o-hafnium(IV) oxide (Pca21), scandium–carbon complex (ScHf–CO), charge 0, spin 1/2, on the O site with 3 Hf at a mean 2.10 Å, about C1 symmetry, nucleus: Hf with 6 O at 2.09 to 2.36 Å and 1 C at 2.21 Å, 2.21 Å from the atom with the most spin by r2SCAN on HSE06 geometries (remark: this charge is never the stable one; the electron may be partly the host's own; the isotropic part lacks core polarization) → isotropic hyperfine coupling constant of ¹⁷⁷Hf 40.5 MHz, ¹⁷⁷Hf anisotropic hyperfine parameter b (A∥ = a + 2b) 7.78 MHz
ordered Hf0.5Zr0.5O2 (Pc), vacancy–tungsten complex (VO–WHf), polar orthorhombic phase, Hf and Zr in alternate (001) planes, charge +1, spin 1/2, on the O site with 2 Hf and 2 Zr at a mean 2.19 Å, about C1 symmetry, nucleus: Hf with 7 O at 2.04 to 2.24 Å, 3.5 Å from the atom with the most spin by PBEsol on HSE06 geometries (remark: hardly checked against measurements for such a metal; the isotropic part lacks core polarization) → isotropic hyperfine coupling constant of ¹⁷⁷Hf 18.1 MHz, ¹⁷⁷Hf anisotropic hyperfine parameter b (A∥ = a + 2b) 0.83 MHz
alpha-quartz SiO2 (P3221), Hf on Si's site next to Hf on Si's site, charge -1, spin 1/2, about C1 symmetry, nucleus: Hf with 4 O at 1.95 to 1.98 Å, part of the defect and with the most spin by PBEsol on HSE06 geometries (remark: hardly checked against measurements for such a metal; the orbital term is left out, and may be large; the isotropic part lacks core polarization) → isotropic hyperfine coupling constant of ¹⁷⁷Hf 373 MHz, ¹⁷⁷Hf anisotropic hyperfine parameter b (A∥ = a + 2b) 12.5 MHz
C-type yttrium sesquioxide, zirconium–hafnium complex (ZrY–HfY), charge +1, spin 1/2, on the Y site with 6 O at a mean 2.28 Å and the Y site with 6 O at a mean 2.28 Å, about C1 symmetry, nucleus: Hf with 6 O at 2.09 to 2.13 Å, part of the defect, 4.04 Å from the atom with the most spin by r2SCAN on HSE06 geometries (remark: hardly checked against measurements for such a metal; the isotropic part lacks core polarization) → isotropic hyperfine coupling constant of ¹⁷⁷Hf 18.6 MHz, ¹⁷⁷Hf anisotropic hyperfine parameter b (A∥ = a + 2b) 0.26 MHz